Simulation summary

Ge$_{2}$Ni$_{2}$PdV [P4mm, tetragonal] | HISS | computed band gap E$_{g}$: 0.00 eV
delta-Pd2Al3 [P-3m1], at 3 GPa | optB88-vdW | lowest optical phonon frequency at Γ (imaginary shown as negative): 135.6 cm^-1